Calculated properties

Compound, Space group, observed, Method, Calculated VBM–CBM gap [eV]
KTlCS3, Cc, -, r2SCAN+rVV10, 1.99
RbBiO3, R-3, -, HSE, 2.54
ordered BaGe1.5Si0.5, R32, -, HSE, 0.42
KSi8As3, P21/m, -, r²SCAN, 0.93
K2Zr2SnO7, Pnma, -, HSE, 4.87
tin(II) selenide (SnSe), Pnma, "SnSe (B29, Pnma): band gap = 0.88 eV", HSE, 0.99
Rb5Ti4O6F9, Cm, -, HSE, 4.00
Sr8Ca7CrO16, P-1, -, r2SCAN0, 4.07